DFT results

When B on Si's site next to a vacancy of N in β-Si3N4 (P63/m) (charge +2, on the N site with 3 Si at 1.73 Å, atom: Si with 3 N at 1.66 Å, 2.4 Å from the defect) is calculated with PBEsol ΔSCF on r2SCAN geometries (remark: such values missed their lab check; the frozen core may make Si's shifts 10 to 20% too large), the core-level Si 2p binding-energy shift (relative to the perfect crystal) is 1.62 eV.
When interstitial Ti in 4H-silicon carbide (4H polytype, charge +3, spin 1/2, about Cs symmetry) is calculated with DD-PBE0 on HSE06 geometries, the net spin on all the C atoms is 0.25 electrons, the net spin on all the Si atoms is 0.14 electrons and the net spin on all the Ti atoms is 0.61 electrons.
We ran r2SCAN on interstitial Ag in monoclinic hafnium oxide (P21/c) (net spin 1 μB at charge +2 and 0 μB at charge +1) (remark: from an extrapolated curve; such values missed their lab check) and found that its relaxation energy (charge +2, from the geometry of charge +1) is 1.21 eV.
We ran HSE06 on r2SCAN geometries on an In atom (bonded to 5 O; to 6 O without the defect; 2.20 Å from the defect) at an O vacancy (charge 0; the missing O was bonded to 2 In, 1 Ga and 1 Zn; nearest metals Ga at 1.7 Å, In at 2.0 Å, In at 2.2 Å, Zn at 2.2 Å and Zn at 3.1 Å) in amorphous In-Ga-Zn oxide (In:Ga:Zn = 2:1:1) (remark: such values missed their lab check, which had only other elements; a learned potential made the glass; it may ionize in a larger cell) and found that its quadrupole coupling C_Q of ¹¹⁵In is -146 MHz.
When a Ti atom (bonded to 1 C at 2.06 Å, 1 O at 2.42 Å, 2 Al at 2.65 to 2.85 Å and 1 Hf at 2.84 Å; in the electrode's outer plane) in a stack of amorphous HfO2 sandwiched between Ti3AlC(001) electrodes is calculated with LAK ΔSCF on r2SCAN geometries (remark: atoms' shifts narrowly missed their lab check; one small model of the interface; the stack's own moments are left out), the core-level Ti 2p3/2 binding energy (from the Fermi level, calibrated to one measured line) is 453.90 eV and the core-level Ti 2p binding-energy shift (relative to the mean line inside the electrode) is -0.27 eV.
When interstitial Ga diffusion in wurtzite aluminum nitride (path: the lowest for long-range travel within one plane, charge +3) is calculated with r2SCAN (remark: a rival form or path lies close; not checked against measurements), the migration volume (positive if pressure raises the barrier) is 5.6 Å³, the slope of the migration barrier with tensile biaxial strain in the (001) plane is -35 meV/%, the slope of the migration barrier with tensile strain under uniaxial stress along [100] (minimum over orientations) is -33 meV/% and the slope of the migration barrier with tensile strain under uniaxial stress along [100] (maximum over orientations) is 20 meV/%.
When Mg substitution for Ni at the (110) TB in MnP-type NiSi (one solute atom per 0.68 nm²) is calculated with r2SCAN (remark: not checked against measurements), the segregation energy from a substitutional site in bulk NiSi (negative if bound) (most stable site) is -0.86 eV.
When the dissociation of adsorbed HCHO into adsorbed CH2 and O on Cu(111) is calculated with rev-vdW-DF2 (remark: this method missed its lab check), the activation barrier from the adsorbed reactant is 1.27 eV and the energy of the transition state relative to the gas-phase reactant is 0.97 eV.
We ran PBEsol on an anatase cell of 8 TiO2 units with 1 La and 1 P occupying Ti positions (lowest arrangement found, stress-free, space group P1, the ideal anatase cell's axes a ≤ b, single domain at 0 K and fixed strain) (remark: the same calculation in r2SCAN+rVV10 missed its lab check; the anatase cell is probably only metastable; the anatase cell is partly reconstructed) and found that its lowest principal static permittivity is 16.3, its middle principal static permittivity is 25.8 and its highest principal static permittivity is 28.4.
We ran LAK on r2SCAN geometries on an O atom (bonded to 1 In, 1 Ga and 1 Zn at 1.83 to 2.12 Å) in amorphous InGaZnO4 of low density (5.53 g/cm³) (defect-free, quenched sample 8) (remark: such values missed their lab check; a learned potential made the glass) and found that its quadrupole coupling C_Q of ¹⁷O is 5.18 MHz.
When the intermediate in the aqueous cleavage of the Si-Si bond of Si(OSiH3)(SiH3)2-SiH3 (a cluster model of silicon under its native oxide) by HF2⁻ (3 further explicit waters, etchant at 1 mol/L, direct path with no adduct; at this point: with the bond broken and a new group on the center) is calculated with B3LYP-D4/C-PCM, the Si-Si distance (bond to the leaving group) is 3.847 Å, the Si-F distance (new bond) is 1.649 Å and the angle between the new bond and the bond to the leaving group is 173 degrees.
We ran DLPNO-CCSD(T)/CBS//B3LYP-D4 plus ωB97M-V/SMD solvation on the aqueous cleavage of the Si-H bond of Si(SiH3)(NH2)(OH)-H (a cluster model of silicon with nitrogen) by HF2⁻ (3 further explicit waters, etchant at 1 mol/L, associative path) (remark: this method missed its lab check) and found that its Gibbs energy of the reactant complex relative to the separated reactants (25 °C) is 31.4 kJ/mol, its Gibbs energy of the first transition state relative to the separated reactants (Si-F forms, 25 °C) is 41.3 kJ/mol, its Gibbs energy of the first intermediate relative to the separated reactants (adduct, 25 °C) is -22.7 kJ/mol, its Gibbs energy of the second transition state relative to the separated reactants (Si-O forms and H transfer, 25 °C) is 57.6 kJ/mol, its Gibbs energy of the second intermediate relative to the separated reactants (adduct, 25 °C) is 17.6 kJ/mol and its Gibbs energy of the third transition state relative to the separated reactants (Si-H breaks and H transfer, 25 °C) is 50.7 kJ/mol.
We ran rev-vdW-DF2 on dissociation of adsorbed SiH2I into SiHI* and H* on Si-terminated NbSi2(10-12) (remark: further bonds break past the saddle) and found that its Si-H distance in the transition state (breaking bond) is 1.96 Å, its magnitude of the transition state's imaginary frequency (rigid slab) is 451 cm-1, its net Bader charge on the adsorbate in the transition state is -0.63 e and its zero-point correction to the forward barrier is -0.06 eV.
We ran r2SCAN+rVV10 on wurtzite-type Zn0.67Mg0.33O substituted with lithium on 4.17% of the cation sites and compensating oxygen vacancies on 2.08% of the oxygen sites (stress-free, one quasi-random Zn30Mg16Li2O47 cell) and found that its mean Born effective charge of O (perpendicular to c) is -1.95 e and its mean Born effective charge of O (along c) is -2.01 e.
When H2O2 adsorbed on bare Si0.5Ge0.5(100), with buckled dimers (p(2×2)) (coverage 0.82 per nm², intact) is calculated with r2SCAN+rVV10 (remark: one random arrangement of the alloy; at best metastable, as a reacted form is lower in r2SCAN+rVV10), the deformation energy of the surface is 0.15 eV, the deformation energy of the adsorbate is 0.07 eV, the interaction energy of the deformed adsorbate and surface is -1.21 eV, the nonlocal dispersion term of the adsorption energy is -0.14 eV, the zero-point energy change on adsorption is 0.04 eV and the highest harmonic wavenumber of the adsorbate is 3270 cm-1.
We ran scalar-relativistic MP2 on the isolated neutral H–Cd diatomic system (lowest electronic state found, classical scattering by the repulsive part of the potential, by centre-of-mass energy) (remark: not checked against measurements) and found that its momentum-transfer cross section (at 100 eV) is 1.07 Å², its momentum-transfer cross section (at 300 eV) is 0.523 Å², its momentum-transfer cross section (at 1000 eV) is 0.192 Å² and its momentum-transfer cross section (at 3000 eV) is 0.0614 Å².